Computed values

| Crystal | Space group | System | Functional | Work function φ [eV] |
|---|---|---|---|---|
| Pd$_{5}$Te$_{2}$(100) | C2/c | - | DFT-r2SCAN | 4.71 |
| Y4Ga2O | I4/mmm | (001) surface | DFT-r2SCAN | 2.95 |
| Sc$_{3}$Se(010) | Cmcm | - | DFT-r2SCAN | 3.49 |
| HfTi$_{2}$N$_{3}$(103) | Immm | - | DFT-r2SCAN | 2.43 |
| V2Mn3Ga | Cmmm | (100) surface | DFT-r2SCAN | 4.60 |
| Th$_{2}$Tl(111) | I4/mcm | - | DFT-r2SCAN | 3.42 |
| Hf4NiAs | I422 | (111) surface, no spin | DFT-r2SCAN | 3.81 |
| Nd5AsS5 | C2/m | (010) surface | DFT-r2SCAN | 2.90 |
| Ni3Pd4 | C2/m | (112) surface | DFT-r2SCAN | 4.79 |
| YPd$_{5}$Al$_{2}$(116) | I4/mmm | - | r2SCAN+rVV10 | 4.23 |
| La$_{3}$Mn$_{4}$Sn$_{4}$(121) | Immm | - | DFT-r2SCAN | 3.57 |
| HfPt$_{8}$(211) | I4/mmm | - | r2SCAN+rVV10 | 5.10 |
| Sc$_{2}$SbTe(10-10) | P6$_{3}$/mmc | - | DFT-r2SCAN | 3.89 |
| ScRu2Al | Fm-3m | (210) surface | DFT-r2SCAN | 4.06 |
| La7Pb3O2 | Cmmm | (010) surface | r2SCAN+rVV10 | 2.87 |
| SrPtSn | Pnma | (100) surface | DFT-r2SCAN | 2.39 |
| ScNiIrSi$_{3}$(114) | I4/mmm | no spin | DFT-r2SCAN | 4.50 |
| Hf$_{6}$C$_{5}$(10-1) | C2/m | - | DFT-r2SCAN | 3.48 |
| Pd$_{3}$AgBi(100) | P2$_{1}$/m | - | DFT-PBEsol | 4.47 |
| Pd2InAl | P4/mmm | (001) surface | DFT-PBEsol | 3.75 |
| Ca$_{3}$Cu$_{4}$Zn$_{4}$(100) | Immm | - | DFT-r2SCAN | 3.70 |
| CaPtGe(210) | Pnma | - | DFT-r2SCAN | 3.42 |
| CaTh4As5 | Immm | (105) surface | DFT-r2SCAN | 3.04 |
| La$_{2}$Co$_{2}$Ge$_{2}$N(111) | C2/m | - | DFT-r2SCAN | 3.09 |